First-principles data

According to r2SCAN, aluminum on the germanium site (Al_Ge) (next to 2 Ge and 2 Sn) in monoclinic Ge5Si2Sn5 (No. 6) (1 in 10) has a substitution energy E_sub of 0.1 eV.
According to r2SCAN, orthorhombic CoIr2Ta (No. 40) has a N(E) within ~0.4 eV of EF of 0.565 states/eV per atom.
According to PET-MAD-S 1.6 (machine-learned potential), a neutral vacancy on the tellurium sublattice (V_Te) (next to 1 Hf and 2 Ti) in a sheet of Hf2Se2Te4Ti (27-atom cell, from the pure elements) has a defect formation enthalpy ΔHf of 1.7 eV.
According to TM, the (100) surface of WPd3 (I4/mmm) (3.8 Å film) (remark: doubtful) has a N(E) within ~0.2 eV of EF of 1.108 states/eV per atom.